First-principles data

Formula; Space group; Case; Method; Remark; Energy of formation [eV]
Ba2Au2SnAs; P-6m2; neutral missing As atom, supercell size: 24 atoms, reference: pure elements; r2SCAN+SOC; doubtful: it includes the strain energy of another functional's geometry; 2.14